Crystal, Symmetry, System, Functional, Remark, Result
monoclinic HfO₂ (P21/c), -, "pinned to the (111) surface mesh of the polar phase at -2% biaxial strain, own lowest-energy film orientation", DFT-LDA, not checked against measurements; the monoclinic phase is strongly distorted, calculated energy gap 4.44 eV
Co2Al9, P21/c, "r2SCAN structure, axes a < b < c", HSE06 + Boltzmann transport with a constant mean free path, not checked against measurements, "orbital contribution to the transverse MR ratio (3-axis avg., B·λ = 100 T·nm) 3.0 %; orbital contribution to the transverse MR ratio (3-axis avg., B·λ = 1000 T·nm) 64 %; orbital contribution to the longitudinal magnetoresistance at Bλ = 100 T nm, averaged over x, y and z 1.5 %; orbital contribution to the longitudinal magnetoresistance at Bλ = 1000 T nm, averaged over x, y and z 29 %"
NH adsorbed on hydroxylated monoclinic ZrO₂(1̄11) with 4.5 × 10¹⁴ bridging OH per cm², -, "molecular adsorption, coverage 0.75 nm⁻²", ωB97M-V//r²SCAN+rVV10, not checked against measurements, "energy of adsorption, negative when adsorption is favorable -2.17 eV"
4H-SiC, -, "B–F complex (BSi–FC), charge-state-specific ground-state geometry", DD-r²SCAN, not checked against measurements, "relaxation volume in charge state 0 -1.2 Å^3; slope of the defect formation energy versus biaxial strain in the (001) plane (tensile positive) for charge state 0 127 meV/%; rate of change of the formation energy with uniaxial-stress tensile strain along [100], q = 0, lowest value over orientations -31 meV/%; strain derivative of the defect formation energy for uniaxial stress along [100] (tensile strain positive), charge state 0, maximum over defect orientations 214 meV/%"
bare a-Al₂O₃ slab, -, "ligand transfer O* + SO2Cl2 → O-SO2Cl* + Cl*, which hands Cl to a top Al atom (originally bonded to 3 O), 1.11 nm^2 surface supercell", rev-vdW-DF2//r²SCAN+rVV10, not checked against measurements; one patch of a glass that a learned potential made, "adsorption energy E_ads prior to reaction, with negative values for exothermic adsorption -0.75 eV; reaction energy referenced to the separated reactants -2.31 eV; energy of reaction at the most stable site found, referenced to the separated reactants -2.39 eV"
formation of adsorbed carbon and boron atoms from BC adsorbed on Rh(111), -, -, rev-vdW-DF2, -, "B–C distance in the transition state, breaking bond 2.11 Å; transition-state imaginary-mode wavenumber with immobile slab atoms, sign dropped 346 cm^-1; q_Bader(ads) at the TS 0.03 e; ZPVE correction to the forward barrier height -0.03 eV"
reaction Ru(dmbd)(CO)3* → Ru(CO)3* + dmbd* on Ru(0001) precovered with 0.6 dmbd per nm², -, "1.59 nm² cell, dmbd: 2,3-dimethylbutadiene", r²SCAN+rVV10//rev-vdW-DF2, the same calculation in rev-vdW-DF2 missed its lab check on clean surfaces' barriers; a ligand is bound by another atom than usual; DFT didn't follow the whole path, forward activation barrier from the adsorbed reactant 1.47 eV
"bare NiSi(010), in the setting Pnma, whose b is the shortest axis", -, "surface Ni atom (bonded to 5 Si, and to Ni of the adsorbate; 0.1 Å below the adsorbate-free surface's top heavy atom) beside reacted Ni(CO)4 (split into C3NiO3 (on Ni and Si) and CO (on Ni)), coverage 0.89 per nm²", r²SCAN ΔSCF on r²SCAN+rVV10 geometries, "its lab check passed, but had no case like this; the thin slab distorts; the surface is metastable, as it has a lower form; other products may be lower", ΔBE(Ni 2p3/2) vs. the substrate peak -0.73 eV; initial-state part of BE(Ni 2p3/2) − BE(substrate Ni 2p3/2) -0.61 eV; final-state term of ΔEB(Ni 2p3/2) relative to the substrate peak -0.12 eV
2H-WSe₂, -, Pd incorporated on the W sublattice (PdW), DD-RSH-CAM, -, "r_min(Pd–Se), charge state q = -2 2.41 Å; off-center displacement of Pd (charge state -2) 0.65 Å"
S replacing Si at the coincidence-lattice interface between Ti(0001) and Si-terminated CoSi₂(111), -, "area per solute 0.86 nm², surface cell ratio 7:12, relative rotation 10.9°, residual Ti strain -2.2% / -2.2%", DFT (PBEsol), "the same calculation in r2SCAN missed its lab check; an idealized interface, with no sites tried inside the Ti; the partner has distorted; the fracture surfaces are metastable; the interface was relaxed in a higher electronic state; the conductor would break within itself first", "free-surface minus interface segregation energy per solute atom (Rice-Wang, negative = embrittling), with the solute on the Ti fracture surface -1.05 eV"
In-Ga-O in the amorphous phase (In:Ga at. ratio 1:1), -, "O atom (bonded to 2 In and 1 Ga; 2.61 Å from the defect) at an O vacancy holding one H (charge -1; as H on metal; the missing O was bonded to 1 In and 2 Ga; nearest metals In at 1.5 Å, Ga at 1.7 Å, Ga at 2.7 Å, Ga at 3.5 Å and In at 3.7 Å)", LAK on r²SCAN geometries, "such values missed their lab check; a learned potential made the glass; metals trap two of the electrons, and in HSE06 such forms are almost never as stable as charge +1", C_Q(¹⁷O) 4.10 MHz
aqueous cleavage of the Si-O bond of Si(OH)3-OH by HF2⁻ with NH4⁺, -, "associative mechanism, 3 additional explicit waters, preformed etchant complex at 1 mol/L", ωB97M-V/SMD//B3LYP-D4, this method missed its lab check, "ΔG of the reactant complex vs. separated reactants (25 °C) 12.0 kJ/mol; Gibbs free energy of the first transition state (Si-F bond formation and H transfer) relative to the separated reactants at 25 °C 48.4 kJ/mol; free energy of intermediate 1 (adduct) at 25 °C with respect to the separated reactants 37.3 kJ/mol; Gibbs free energy change from the separated reactants to the second intermediate, an adduct, at 25 °C 26.9 kJ/mol; G(TS3, Si-O breaking) − ΣG(isolated reactants) at 25 °C 27.5 kJ/mol; Gibbs free energy of the product complex relative to the separated reactants at 25 °C 2.3 kJ/mol"
amorphous Si3N4 with 4.3 F and 4.3 NH per nm², -, "etch step (*N)3SiF + HF(g) → (*N)2SiF2 + *NH (HF breaking the Si-N back bond), at the Si that starts bonded to F at 1.58, N at 1.73, N at 1.77 and N at 1.80 Å, whose 1.80 Å bond breaks, 1.16 nm² cell", r²SCAN+rVV10, "its edge-sharing tetrahedra may be unusually reactive; one patch of a glass that a learned potential made; one site of one small amorphous model; the surface is metastable, as it has a lower form", equilibrium length of the product's new Si-F bond 1.58 Å; equilibrium length of the product's new N-H bond 1.02 Å
"aqueous conversion of [Co(NCS)(H2O)5]⁺ (octahedral, quartet, ligand bound by 1 N) to [Co(NCS)(H2O)4]⁺ (trigonal bipyramidal, quartet, ligand bound by 1 N)", -, "balanced by liquid water; ligand, in any protonation state: thiocyanate", r²SCAN-D4/SMD//B3LYP-D4 with no outer waters, not checked against measurements, standard free energy change ΔG° at 25 °C 16.7 kJ/mol
TiAl3-type HfGa₃, -, -, r²SCAN + spin-orbit coupling, not checked against measurements, AFS (sum of spin-up and spin-down) 20.2 Å⁻²; mean Fermi velocity vF 9.41 ×10⁵ m/s; density of states at the Fermi level 0.236 states/(eV atom)
an SnS-type monolayer of GeS, -, "at +2% biaxial strain, relaxed from a polar start", DFT-LDA, not checked against measurements, lattice constant along the armchair (AC) axis 4.044 Å; zigzag-direction cell parameter 3.789 Å; geometric thickness (between the outermost planes of atomic centers) 2.41 Å; polar displacement of the metal atoms along the armchair direction 0.379 Å; 2D polarization (in-plane) 368 pC/m; cation effective charge over the full polar displacement 4.6 e
peroxide O-O bond arising from self-trapping of holes (net charge +2) in amorphous In-Ga-Zn-O with [In]:[Ga]:[Zn] = 1:3:2, -, "on atoms within a few Å of an O site at the VBM, initially bonded to Ga (1.91 Å), Zn (1.94 Å) and In (2.02 Å)", r2SCAN meta-GGA, "a learned potential made the glass; not checked against measurements, and a related check on crystals missed; a single hole may be bound too weakly; one site in one model; the holes would rather be in the valence band", U_eff 0.47 eV
a 4-layer stack of MoS2 in AbA CaC BcB CbC stacking, -, "sites lettered from the bottom, anions in capitals", DFT-LDA, not checked against measurements, atom-averaged electrostatic potential of layer 2 minus that of layer 1 (counting from the bottom) 96.2 mV; atom-averaged electrostatic potential of layer 3 minus that of layer 2 (counting from the bottom) 80.8 mV; atom-averaged electrostatic potential of layer 4 minus that of layer 3 (counting from the bottom) -13.7 mV
product complex for the gas-phase ligand-exchange reaction SiHCl₃ + AlI₃ → SiCl₃I + AlHI₂, -, multiplicity = 1, ωB97X-D3(BJ), -, length of the Si–H bond that is cleaved in the reaction 1.77 Å; Mayer bond index of the Si-H bond that the reaction cleaves 0.39; length of the Al–I bond that is cleaved in the reaction 2.61 Å; Mayer bond index of the Al-I bond that the reaction cleaves 0.66; d(Si–I) for the bond formed by the reaction 2.53 Å; Mayer bond order of the new Si–I bond made by the reaction 0.90
"HfO₂ + 18.8 at.% Si (cation basis), orthorhombic Pbca, antipolar", -, "0 GPa, Hf₂₆Si₆O₆₄ quasirandom supercell, single configuration", r2SCAN meta-GGA, not checked against measurements, minimum pseudocubic lattice parameter 4.963 Å; median of the three pseudocubic lattice parameters 5.060 Å; longest pseudocubic lattice constant 5.148 Å
low-density a-InGaZnO₄ (4.75 g/cm³) with interstitial H, -, "q = -1, hydroxyl, r(O–Zn) = 1.91 Å, r(O–In) = 2.26 Å, r(H···O) = 1.75 Å for the next-nearest O", r2SCAN meta-GGA, a learned potential made the glass; this method's wavenumbers just missed their lab check, calculated harmonic O-H stretch frequency 3428 cm^-1; O–H bond length 0.977 Å; QB(H) 0.57 e
organosilicate glass (SiCOH) with two methyl groups to three Si (modelled as Si27C18O45H54), -, "reaction Si-O + H2S → Si-SH + H-O of one molecule with one Si-O bond, at one 1.62 Å bond picked as typical, with the attacked Si bonded to 4 O, and the leaving O to 2 Si at an angle of 139° to the bond", r²SCAN+rVV10, "barely checked against measurements; the glass is a bond-switching model; probably about 0.2 eV too low, to judge by coupled cluster on molecules", relative TS energy ΔETS (w.r.t. the gas-phase reactant and guest-free glass) 1.82 eV; transition-state energy above the molecule's lowest state beside the bond 2.19 eV
gaseous BH(NEt2), -, name: (diethylamido)hydridoboron, ωB97M-V without VV10//ωB97X-D3(BJ), not checked against measurements, rotationally averaged electronic polarisability in the static limit 11.8 Å^3
trifluoroacetylacetone (enol) adsorbed on bare W(110), -, "molecular adsorption, coverage 0.88 nm⁻²", r²SCAN+rVV10, -, "Bader charge on the adsorbate (net, positive for electron loss) -1.49 e; work function shift upon adsorption -0.47 eV"
α-quartz SiO2, P3221, "C on Si's site next to C on Si's site, charge +1, spin 1/2, about C1 symmetry, nucleus: Si with 4 O at 1.61 Å, 4.11 Å from the atom with the most spin", PBEsol on HSE06 geometries, the isotropic part lacks core polarization, ²⁹Si isotropic hf coupling (Axx + Ayy + Azz)/3 -1.58 MHz; ²⁹Si anisotropic hyperfine parameter b (with A∥ = a + 2b) -0.50 MHz
gas-phase dissociative ionization e⁻ + Si(OEt)4 → Si(OEt)3⁺ + OEt + 2 e⁻, -, -, r²SCAN-D4//ωB97X-D3(BJ), not checked against measurements; a structure keeps a stray imaginary mode, 0 K thermochemical threshold energy 10.86 eV
alpha-quartz GeO₂, -, "Si interstitial (Siᵢ), Δμi = 0 for all elements, relative to the elemental phases", HSE06 hybrid DFT, a lower state may be missing; the guest may have taken a host atom's site; not checked against measurements, E_form (EF at midgap) -1.24 eV; most stable charge state with the Fermi level at midgap 2 e; defect formation energy at the valence band maximum (q = +4) -10.48 eV; defect formation energy at the valence band maximum (q = +2) -7.09 eV
gaseous MoPhF5⁻, -, "doublet, anion of: pentafluoro(phenyl)molybdenum", ωB97X-D3(BJ), -, largest ∠F–Mo–F 176 deg
single H atom inserted into amorphous Pd₇₈Cu₆Si₁₆, -, "ensemble average over cells, tunneling effects ignored", RPBE + harmonic transition-state theory on rescaled r²SCAN geometries and vibrations, the same calculation in r2SCAN missed its lab check on diffusion barriers; for H in metallic glasses such barriers are mostly above the measured ones; leaves out a cell whose lowest site has an imaginary mode; a learned potential made the glass; may be off by several orders of magnitude, decadic logarithm of the 25 °C diffusion constant in m²/s -12.6; decadic logarithm of the 100 °C diffusion constant in m²/s -11.4; decadic logarithm of the 400 °C diffusion constant in m²/s -9.3
In-Zn-O in the amorphous phase (In:Zn at. ratio 1:2), -, "Zn atom (bonded to 4 O at 1.89 to 2.17 Å), melt-quench model no. 2, without defects", r²SCAN with semicore states, such values missed their lab check; a learned potential made the glass, ⁶⁷Zn C_Q 26.9 MHz
bare Cu(111), -, "RuO4 adsorbed on a full inhibitor layer of pyridine (bound by pyridine → C5H4N* + ½ H2; 4.7 per nm²), less one molecule per cell,, 1.48 nm² cell", optB88-vdW//r²SCAN+rVV10, not checked against measurements, molecular adsorption energy (negative if bound) -2.90 eV
amorphous In-Ga-Zn oxide (In:Ga:Zn = 2:3:1), -, "In atom (neighbours O at 2.10, 2.11, 2.16, 2.18 and 2.22 Å; nearest metal Ga at 3.14 Å; 2.83 Å from the defect) at interstitial H (charge 0; as H on metal; nearest metals Zn at 1.9 Å, Zn at 1.9 Å, In at 2.8 Å, In at 3.0 Å and Ga at 3.2 Å)", r2SCAN meta-GGA, a learned potential made the glass; this method's Ga and In couplings were 30 to 70% too small in two measured radicals; the isotropic part lacks core polarization; this form is never the stable one in HSE06, isotropic hyperfine constant A_iso of ¹¹⁵In -28.2 MHz; ¹¹⁵In A-tensor principal value (smallest by absolute value) -27.2 MHz; intermediate-magnitude principal value of the ¹¹⁵In hyperfine tensor -28.7 MHz; strongest principal hyperfine coupling to the indium-115 nucleus -28.8 MHz